Within HSE06, the Sn_In defect (site 1 of 6) in In3P2Sb (Cm) (1 of 18 replaced) (remark: doubtful: it includes the strain energy of another functional's geometry) is found to have a substitutional energy of 1.20 eV.
The In_Mg defect (3-fold site) in Ca3Mg7Zn4 (C2/m) (1 of 21 replaced) was studied in HSE06, where its substitutional energy equals -0.55 eV.
Within r2SCAN+D3(BJ)-ATM, Ge substituting for Bi (site 2 of 2) in SrBi2ZrO6 (R3) (1 in 8) is found to have a substitutional energy of 0.63 eV.
Within PBEsol, the C_B defect in In2Ga2BAs5 (I-4m2) (1 of 5 replaced) (remark: doubtful) is found to have a substitutional energy of 2.59 eV.
Within r2SCAN+D3(BJ), the S_Br defect in ordered ZrBr0.5Cl2.5 (Amm2) (1 of 4 replaced) (remark: doubtful) is found to have a substitutional energy of -0.01 eV.
The Ge_C defect in 211 MAX phase V2AlC (1 of 8 replaced) was studied in LAK (remark: doubtful: it includes the strain energy of another functional's geometry), where its substitutional energy equals 5.34 eV.
Within r2SCAN+rVV10, the Sn_In defect (next to 1 As and 3 Sb) in ordered In0.5Al0.5As0.5Sb0.5 (P3m1) (1 of 8 replaced) (remark: doubtful) is found to have a substitutional energy of 0.97 eV.
Within MS-B86bl, the Au_Pt defect in La6Ir2PtNi (R3) (1 of 4 replaced) (remark: doubtful: it includes the strain energy of another functional's geometry) is found to have a substitutional energy of 0.75 eV.